Computed values

| Compound | Method | Shortest distance to an Se atom at the transition state of the lowest-barrier hop [Å] | Adatom height at the transition state of the easiest hop, relative to the clean surface's outermost atom [Å] | q_Bader at the saddle point of the easiest hop [e] | abs(ms) of the adatom from Hirshfeld partitioning, saddle point of the lowest-barrier hop [μ_B] |
|---|---|---|---|---|---|
| single Pt adatom on monolayer MoSe2 | r2SCAN+rVV10 | 2.39 | 1.62 | -0.08 | 0.00 |
| single Ge adatom on monolayer WSe2 | r2SCAN+rVV10 | 2.67 | 2.14 | 0.27 | 1.12 |